DFT results

With r²SCAN, we obtain for SrZnSn [P63/mmc] a C11 of 113 GPa, a C12 of 23.3 GPa, a C13 of 21.2 GPa, a C33 of 53.9 GPa and a C44 of 29.3 GPa.

With r2SCAN+rVV10, we obtain for BaAgAs2 [Cmcm, No. 63] an ε′(633 nm) of 2.6 and an imaginary part of the dielectric function at 633 nm of 5.0.

With r²SCAN, we obtain for EuIn4 [C2/m, No. 12] a magnetization M of 1.4 μB/atom.

With r2SCAN+U, we obtain for InVF6 [R-3, No. 148] a mean local plus induced spin moment per V atom of 2 μB.

With r²SCAN, we obtain for Y2CrNiSi2C [Cm] a C44 of 108 GPa, a C55 of 72.6 GPa, a C66 of 75.1 GPa, a C15 of 15.6 GPa, a C25 of 6.1 GPa and a C35 of -17.1 GPa.

Calculations on Sr3Mg2Ga9 [Immm, No. 71] with r²SCAN yield a density of states at the Fermi level of 0.33 per eV per atom.

With r2SCAN+rVV10, we obtain for La2TeI2 [R-3m] a La 5d projected DOS at the Fermi level (states/eV per La atom) of 0.92, a La 4f projected DOS at the Fermi level (states/eV per La atom) of 0.21, a Te 5s projected DOS at the Fermi level (states/eV per Te atom) of 0.001, a Te 5p projected DOS at the Fermi level (states/eV per Te atom) of 0.036 and an I 5p projected DOS at the Fermi level (states/eV per I atom) of 0.042.

Calculations on SrRuIn4 [Pmma, No. 51] with r²SCAN yield a C11 of 89.7 GPa, a C12 of 55.5 GPa, a C13 of 41.9 GPa, a C22 of 89.1 GPa, a C23 of 42.9 GPa and a C33 of 87.6 GPa.

Calculations on MgV4O9 [P4/n, No. 85] with r2SCAN+U yield a crystal density of 3.84 g/cm³.

With r²SCAN, we obtain for DyRh2B2C [I4/mmm] a 5d-projected electron count per Dy site in the occupied bands of 1.7, an occupied Dy 5d band center relative to the Fermi level of -3.25 eV, a 4d-projected electron count per Rh site in the occupied bands of 8.2, an occupied Rh 4d band center relative to the Fermi level of -2.71 eV, a 2p-projected electron count per B site in the occupied bands of 2.4 and an occupied B 2p band center relative to the Fermi level of -4.59 eV.

With r2SCAN+rVV10, we obtain for Sn(SCN)F [Pnma, No. 62] a F-site Vzz of -6.77 ×10²¹ V/m² and a fluorine electric field gradient (EFG) asymmetry parameter of 0.27.

Calculations on Cs2AuIF8 [Immm] with r²SCAN yield a Cs-site Vzz of 4.50 ×10²¹ V/m², a cesium electric field gradient (EFG) asymmetry parameter of 0.71, a Cs quadrupolar coupling constant CQ (absolute value) of 0.373 MHz, a maximum cesium nuclear quadrupole resonance (NQR) frequency of 0.076 MHz, an I-site Vzz of -234 ×10²¹ V/m² and an iodine electric field gradient (EFG) asymmetry parameter of 0.01.